Computed values

ordered Sn0.5Ge0.5O2 in #30 was studied in DFT-PBEsol, where its volume equals 10.6 Å³ per atom.

NdNiSi3 in #107 was studied in SevenNet-0 (machine-learned potential), where its elastic constant C44 equals 28.38 GPa, its Poisson's ratio (Hill average) equals 0.369, its longitudinal speed of sound in a polycrystal equals 5.144 km/s, its transverse speed of sound in a polycrystal equals 2.343 km/s and its elastic Debye temperature equals 308.7 K.

Within DFT-r2SCAN, ZrMo2SiC4 in #156 (under biaxial strain of -0.5% in the (10-10) plane) is found to have a lattice constant c of 10.08 Å, a density of 5.815 g/cm³, a mean distance to the nearest neighbour of 1.981 Å, a shortest distance from Si to its first shell of neighbours of 1.853 Å, a longest distance from Si to its first shell of neighbours of 2.047 Å and a strain normal to the (10-10) plane of 0.469 %.

Within DFT-HSE06, ordered Ge0.625Si0.375 in #8 (under biaxial strain of +1% in the (010) plane) is found to have a calculated band gap of 1.02 eV.

LiAlC in #216 was studied in TM, where its mean electron mass equals 0.26 electron masses.

VGeO4 in I-4 (-3% uniaxial strain along [001]) was studied in DFT-r2SCAN, where its lowest optical phonon at the zone centre (negative if imaginary) equals 134.0 cm⁻¹.

Within DFT-HSE06, ordered YAl0.25Ga0.75O3 in #2 is found to have an energy of formation of -3.01 eV per atom.

Ag2BiGaTe4 in I-4 was studied in MACE-MPA-0 (machine-learned potential), where its lowest optical phonon at the zone centre (negative if imaginary) equals 16.98 cm⁻¹.

CoPdSn2 in #164 (keeping the CoCuSn2 lattice) was studied in HSE03+SOC, where its calculated band gap equals 0.00 eV.

Within DFT (LDA), NbB4 in #194 is found to have a volume of 8.5 Å³ per atom.

Within PET-OMAD-S (machine-learned potential), K4IBrCl2F4 in #38 (under biaxial strain of -3% in the (001) plane) is found to have a volume of 23.2 Å³ per atom.

Within DFT-r2SCAN, ordered Fe2As0.5P0.5 in #74 (remark: not the ground state; doubtful) is found to have a volume of 13.0 Å³ per atom.